{"formula": "neodymium titanium oxide Nd2Ti3O9", "sg": "P-3c1, No. 165", "xc": "DFT-r2SCAN", "remark": "4f moments left out", "magnetic moment [μB/atom]": 0.00}
{"formula": "potassium gold sulfide KAu3S2", "sg": "P-3m1, No. 164", "xc": "DFT-r2SCAN", "D_calc [g/cm³]": 7.10, "atomization energy per atom [eV per atom]": 3.33}
{"formula": "Ba7Ge4Te5", "sg": "Pm, No. 6", "xc": "DFT-r2SCAN", "cell volume per atom [Å³ per atom]": 40.7}
{"formula": "Zr-Co-Sn compound Zr4Co7Sn4", "sg": "I-42m, No. 121", "xc": "DFT-r2SCAN", "formation enthalpy [eV per atom]": -0.39}
{"formula": "beryllium zirconium telluride Be18Zr19Te18", "sg": "Amm2, No. 38", "case": "without spin polarization", "xc": "r²SCAN+rVV10", "formation enthalpy [eV per atom]": -0.70}
{"formula": "SrFeN2", "sg": "P-1", "xc": "DFT-HSE06", "computed minimum direct band gap [eV]": 1.03}
{"formula": "tantalum niobium indium carbide TaNbInC", "sg": "P6_3/mmc, No. 194", "case": "(0001) facet", "xc": "DFT-r2SCAN", "vacuum work function [eV]": 3.96}
{"formula": "europium zinc vanadium oxide EuZn7V16O48", "sg": "C2/m, No. 12", "case": "(0 0 1) facet", "xc": "DFT-r2SCAN", "vacuum work function [eV]": 5.14}
{"formula": "(0 0 1)-oriented Cu5O4Cl surface", "sg": "P2_1/m, No. 11", "xc": "r²SCAN+U+rVV10", "surface formation energy [J/m2]": 0.99}
{"formula": "cubic CdS", "sg": "F-43m, No. 216", "xc": "r²SCAN+rVV10", "D_calc [g/cm³]": 4.80, "atomization energy per atom [eV per atom]": 2.97, "experiment": "density 4.82 g/cm³ (cubic); CdS (P63mc): cohesive energy 2.84 eV per atom (heats of formation)"}
{"formula": "Ti8Ru13Ge7", "sg": "R3m", "xc": "DFT-r2SCAN", "remark": "the magnetic order is undecided", "largest site-resolved magnetic moment [μ_B]": 1.19, "μ0M [T]": 0.06, "abs((N_↑ − N_↓)/(N_↑ + N_↓)) at EF [%]": 77, "energy of the lowest non-ferromagnetic order relative to the ferromagnetic state [meV per magnetic atom]": 0.0}
{"formula": "strontium iron arsenide SrFe2As2", "sg": "I4/mmm, No. 139", "case": "(1 0 7) facet", "xc": "DFT-r2SCAN", "vacuum work function [eV]": 3.39}
{"formula": "Ta2O5", "sg": "C2221", "xc": "DFT-r2SCAN", "magnetic moment [μB/atom]": 0.00}
{"formula": "CsNaBa4Ta6O20", "sg": "P4mm, No. 99", "xc": "r²SCAN+rVV10", "formation enthalpy [eV per atom]": -3.18}
{"formula": "Na2ZnSe2", "sg": "Ibam", "xc": "r²SCAN+rVV10", "D_calc [g/cm³]": 3.87, "signed distance to the hull of all other phases (positive above) [meV per atom]": 8, "atomization energy per atom [eV per atom]": 2.97}
{"formula": "lanthanum yttrium mercury nitride La4Y26HgN30", "sg": "I4/mmm, No. 139", "xc": "DFT-r2SCAN", "D_calc [g/cm³]": 6.12, "signed distance to the hull of all other phases (positive above) [meV per atom]": 24, "atomization energy per atom [eV per atom]": 6.22, "total DOS at the Fermi energy [per eV per atom]": 0.05}
{"formula": "Ba4Sr4Y4Al3SiO17N2F", "sg": "Cm, No. 8", "case": "gap: HSE06, wavelength: 589, thickness: 500", "xc": "an independent-particle absorption spectrum (r²SCAN, shifted to HSE06's gap)", "computed offset of the absorption edge above Eg [eV]": 0.74, "refractive index at 589 nm": 1.97, "Δn at 589 nm": 0.020}
{"formula": "PbMg2O4", "sg": "P21/c", "xc": "DFT-r2SCAN", "D_calc [g/cm³]": 6.30, "atomization energy per atom [eV per atom]": 4.55}
{"formula": "Sr-Sc-Ir compound SrScIr", "sg": "P4/nmm, No. 129", "case": "(0 0 1) facet", "xc": "DFT-r2SCAN", "surface formation energy [J/m2]": 0.33}
{"formula": "NaBa4SiS4", "sg": "I-4, No. 82", "xc": "DFT-r2SCAN", "cell volume per atom [Å³ per atom]": 33.2}
{"formula": "Ac2SeS", "sg": "R-3m, No. 166", "xc": "DFT-r2SCAN", "formation enthalpy [eV per atom]": -2.22}
{"formula": "LiAlGe2P4", "sg": "Pc, No. 7", "xc": "DFT-r2SCAN", "formation enthalpy [eV per atom]": -0.35}
{"formula": "CeZr2N4", "sg": "Cmcm", "xc": "DFT-r2SCAN", "incompressibility [GPa]": 205}
{"formula": "Lu-Mg-Pt compound Lu6MgPt7", "sg": "R-3, No. 148", "case": "(10-10) facet", "xc": "DFT-r2SCAN", "vacuum work function [eV]": 3.47}
{"formula": "La2SbTe", "sg": "R-3m, No. 166", "xc": "DFT (LDA)", "cell volume per atom [Å³ per atom]": 32.4}
{"formula": "indium aluminum phosphide In2AlP3", "sg": "Imm2, No. 44", "xc": "DD-RSH-CAM with spin-orbit coupling", "computed VBM–CBM gap [eV]": 2.20}
{"formula": "Lu2Mg2Si2Te", "sg": "R-3m, No. 166", "xc": "r²SCAN+rVV10", "magnetic moment [μB/atom]": 0.00}
{"formula": "lithium tantalum oxide LiTa2O5", "sg": "Cmcm, No. 63", "xc": "a learned potential, on a structure that the potential relaxed and DFT didn't", "MLIP-relaxed volume (no DFT relaxation) [Å³ per atom]": 12.35, "energy of formation ΔEf from a machine-learned interatomic potential at the geometry optimized with that potential rather than DFT [eV per atom]": -2.834, "energy relative to competing phases from a machine-learning potential, on a geometry optimized with the potential but not with DFT [meV per atom]": 116}
{"formula": "Mg-Cu-Ga compound Mg2Cu3Ga", "sg": "R-3m, No. 166", "case": "(12-32) facet", "xc": "DFT-r2SCAN", "surface formation energy [J/m2]": 1.47}
{"formula": "ZrOs2Si2", "sg": "I4/mmm", "case": "(001) surface", "xc": "DFT-r2SCAN", "r2SCAN molecular adsorption energy of H2 [eV]": -0.30}
{"formula": "SnO2", "sg": "C2/m", "xc": "DFT-HSE06", "computed VBM–CBM gap [eV]": 3.19, "experiment": "SnO2 (P42/mnm): band gap 3.5 eV (n-type electrode)"}
{"formula": "copper ruthenium iodide Cu2RuI5", "sg": "Cm, No. 8", "xc": "revTPSS", "cell volume per atom [Å³ per atom]": 29.1}